unpassivated silicon (100) in the p(2×2) tilted-dimer structure, surface Si atom (bonded to 3 Si, and to Al of the adsorbate; 0.2 Å below the adsorbate-free surface's top heavy atom) beside intact adsorbed AlMe2(OiPr), θ = 0.85 nm⁻²
functional: r²SCAN on r²SCAN+rVV10 geometries
remark: at best metastable, as a reacted form is lower
initial-state Bader charge of Si (no core hole): -0.28 e
Bader atomic charge q(Si) in the core-hole final state, hole charge counted: -1.46 e

α-cristobalite SiO2 (101) with silanol number αOH = 4.9 nm⁻² (single silanols), Si atom (in Cl5Si2; bonded to 3 Cl and Si) of the adsorbed product of the step O-H* + Si2Cl6 → O-Si(SiCl3)Cl2* + HCl (SiCl3 = trichlorosilyl), θ = 0.61 nm⁻²
functional: r²SCAN on r²SCAN+rVV10 geometries
remark: the product may have lower forms
initial-state Bader charge of Si (no core hole): 2.07 e
Bader atomic charge q(Si) in the core-hole final state, hole charge counted: 1.37 e
extra electrons in the adsorbate's Bader volumes with the core hole relative to the ground state (overestimate of charge transfer): 0.09

NiSi(010) (clean surface, Pnma indexing, b = shortest axis), surface Si atom (bonded to 4 Ni and Si, and to C of the adsorbate; 0.1 Å above the adsorbate-free surface's top heavy atom) beside reacted CF2 (split into CF (on Ni and Si) and F (on Si)), θ = 0.89 nm⁻²
functional: r²SCAN on r²SCAN+rVV10 geometries
remark: the thin slab distorts; the surface is metastable, as it has a lower form; other products may be lower
initial-state Bader charge of Si (no core hole): 0.96 e
Bader atomic charge q(Si) in the core-hole final state, hole charge counted: 0.07 e

4H-SiC, Vac(C)–N(C), 4H polytype, charge -1, on the C site with 4 Si at 1.89 Å and the C site with 4 Si at 1.88 to 1.90 Å, atom: Si with 2 C at 2.15 to 2.16 Å, 3 Si at 2.32 to 2.42 Å and 1 N at 2.67 Å, 1.1 Å from the defect
functional: r2SCAN meta-GGA
ground-state partial charge on silicon from Bader analysis: 1.44 e
shift in the QTAIM atomic charge of Si from its value in the defect-free crystal: -1.29 e

β-Si3N4 in P63/m, Si(i), charge -2, atom: Si with 2 N at 2.21 to 2.54 Å and 4 Si at 2.37 to 2.61 Å, part of the defect
functional: r2SCAN meta-GGA
ground-state partial charge on silicon from Bader analysis: -0.62 e
shift in the QTAIM atomic charge of Si from its value in the defect-free crystal: -3.70 e

clean CoSi2(111) with the surface stacking sequence Si/Co/Si, surface Si atom (bonded to 3 Co, and to N of the adsorbate; 0.2 Å above the adsorbate-free surface's top heavy atom) beside intact adsorbed Ta(NMe2)5, θ = 0.91 nm⁻²
functional: r²SCAN on r²SCAN+rVV10 geometries
remark: at best metastable, as a reacted form is lower
initial-state Bader charge of Si (no core hole): 0.91 e
Bader atomic charge q(Si) in the core-hole final state, hole charge counted: 0.11 e

HfZrO4 in Pc, Si on Hf's site next to interstitial O, polar orthorhombic phase, Hf and Zr in alternate (001) planes, charge +2, on the O site with 2 Hf at 2.13 to 2.25 Å and 2 Zr at 2.13 to 2.26 Å, atom: Si with 4 O at 1.63 to 1.74 Å, part of the defect
functional: r2SCAN meta-GGA
ground-state partial charge on silicon from Bader analysis: 3.18 e